With r²SCAN+rVV10, we obtain for SiH3Cl adsorbed on the Ir(111)(2×2)-O surface with O in fcc hollows at 1/4 ML (adsorbed as the whole molecule, 0.98 per square nanometre) (remark: at best metastable, as a reacted form is lower in r2SCAN+rVV10) a closest bonding distance of adsorbate Cl to surface Ir of 2.56 Å, a largest Δr(Si–Cl) upon adsorption of 0.060 Å and a largest Δr(Si–H) upon adsorption of -0.005 Å.
Calculations on an As dangling bond (backed by one As, one Ga and one In) with added F near the interface of Al2O3 on As-terminated In0.5Ga0.5As(001) (1.3 Å into the In0.5Ga0.5As from interface 2, the lower As-terminated (001) face of In0.5Ga0.5As against Al2O3) with HSE06 (remark: one site in one model; the site was built around H, so may be tight; a lower structure may be missing; the passivant doesn't stay bonded at the defect; the defect moves or rebonds away from this site; not checked against measurements) yield a passivation energy referenced to molecular F2 (negative = exothermic, EF at mid-gap of In0.5Ga0.5As) of -3.22 eV and a passivation reaction energy (negative if exothermic) from HF, releasing 1/2 H2 (Fermi level at mid-gap of In0.5Ga0.5As) of -0.31 eV.
Calculations on an N atom (bonded to 2 C and W, and to Al of the surface; one of 2 alike) of intact adsorbed W(NtBu)2(NMe2)2 on bare α-Al2O3(0001) (coverage 0.73 per nm²) with r²SCAN ΔSCF on r²SCAN+rVV10 geometries (remark: its lab check passed, but had no case like this) yield a BE(N 1s) relative to E_vac of the surface prior to adsorption (single-line experimental calibration) of 404.05 eV.
Calculations on Ge (Fd-3m) with Bi on 3.12% of the Ge sites (1.4×10²¹ cm⁻³) (periodic array of neutral dopants, at the undoped r2SCAN lattice, no spin-orbit coupling, conduction band edge taken at L) with r²SCAN (remark: not checked against measurements) yield a conduction band edge shift ΔEc on doping (lowest split level) of -0.312 eV, a Bloch spectral weight of the lowest-lying level of the split CB edge of 23 %, a doping-induced energy shift of the second level from the bottom of the split CB edge manifold of -0.060 eV and a CB-edge spectral weight in the 2nd-lowest split level of 73 %.